Calculations on Fe2GaHf2InIr2 (space group P-4m2, #115) with PET-OMat-S (machine-learned potential) yield a shear modulus (Hill average) of 81.92 GPa, a Young's modulus (Hill average) of 213.0 GPa, an elastic constant C11 of 292.2 GPa, an elastic constant C12 of 107.4 GPa, an elastic constant C13 of 133.3 GPa and an elastic constant C33 of 263.8 GPa.